Computed values

Within ωB97M-V//r2SCAN+rVV10, HBr/rutile SnO2(110), hydroxylated (terminal OH: 4.7 nm⁻², bridging OH: 4.7 nm⁻²) (coverage 0.78 per nm², reacted: split into Br (unbound) and H (on O), 1 Br-H bond opened) (remark: not checked against measurements; depends on the slab's thickness; other products may be lower) is found to have a reactive adsorption energy from the gas (negative if exothermic) of -0.84 eV.

Within RPBE, GeH2 adsorbed on bare Cu(111) (coverage 1.14 per nm², reacted: split into Ge (on Cu) and 2 × H (on Cu), 2 Ge-H bonds opened) (remark: the same calculation in r2SCAN+rVV10 missed its lab check; other products may be lower) is found to have a reactive adsorption energy from the gas (negative if exothermic) of -2.10 eV.